Calculated properties

[HSE06] β-SiC, P–vacancy complex (P_Si–V_Si), 3C polytype, charge 0, spin 3/2, about Cs symmetry, nucleus: Si with 4 C at 1.84 to 1.90 Å, 1.84 Å from the atom with the most spin, mean of 2 alike (remark: the isotropic part lacks core polarization): ²⁹Si principal hyperfine coupling constant (smallest in magnitude) = 9.70 MHz, intermediate-magnitude principal value of the ²⁹Si hyperfine tensor = 9.96 MHz, ²⁹Si HF tensor principal value A_ii (largest in magnitude) = 10.4 MHz
[HSE06] diamond cubic Si (space group Fd-3m), interstitial Be, charge +1, spin 1/2, about D3d symmetry, nucleus: Si with 4 Si at 2.35 to 2.36 Å, 3.56 Å from the atom with the most spin, mean of 2 alike (remark: the isotropic part lacks core polarization): ²⁹Si principal hyperfine coupling constant (smallest in magnitude) = -47.5 MHz, intermediate-magnitude principal value of the ²⁹Si hyperfine tensor = -48.0 MHz, ²⁹Si HF tensor principal value A_ii (largest in magnitude) = -48.0 MHz
[HSE06] alpha-quartz SiO₂, Ge–Cu complex (Ge_Si–Cuᵢ), charge 0, spin 1/2, about C1 symmetry, nucleus: Si with 4 O at 1.61 to 1.62 Å, 2.78 Å from the atom with the most spin (remark: this charge is never the stable one; the isotropic part lacks core polarization): ²⁹Si principal hyperfine coupling constant (smallest in magnitude) = -1.89 MHz, intermediate-magnitude principal value of the ²⁹Si hyperfine tensor = -2.18 MHz, ²⁹Si HF tensor principal value A_ii (largest in magnitude) = -7.59 MHz